Q: What does HISS give for Al replacing Ga, plus added H, near the interface of an amorphous SiO2 layer on amorphous InGaZnO4 (6.4 Å into the a-InGaZnO4 from interface 1) (remark: one site in one model; not checked against measurements)?
A: The hydrogen binding energy (positive when bound, relative to the free atom) for E_F at the top of the valence band of amorphous InGaZnO4 is 6.11 eV, the H binding energy with E_F at midgap of a-InGaZnO4 (free-atom reference, positive = bound) is 4.33 eV and the hydrogen binding energy (positive when bound, relative to the free atom) for E_F at the bottom of the conduction band of amorphous InGaZnO4 is 2.55 eV.